Q: What does harmonic transition-state theory on r²SCAN+rVV10//rev-vdW-DF2 give for the bond-breaking step CH2NC* → CH2* + CN* on C54-TiSi2(131) (a < b < c) terminated in Si/Ti (remark: the same calculation in rev-vdW-DF2 missed its lab check on barriers)?
A: The log10 of the rate constant of the forward reaction in s⁻¹ at 200 °C is 2.5, the log10 of the rate constant of the forward reaction in s⁻¹ at 300 °C is 4.3, the log10 of the rate constant of the forward reaction in s⁻¹ at 400 °C is 5.5 and the log10 of the reverse reaction rate per site in s⁻¹ at unit coverages and 300 °C is -4.5.

Q: What does r²SCAN+rVV10//rev-vdW-DF2 give for Si3H8(a) → SiH3SiHSiH3(a) + H(a) on Si-terminated Mo3Si(110) predosed to a coverage of 5.9 I atoms/nm² (periodic surface cell of 1.35 square nanometres) (remark: not checked against measurements; it may split as it lands; an adsorbate has partly split)?
A: The energy of reaction with all species adsorbed separately is 0.74 eV.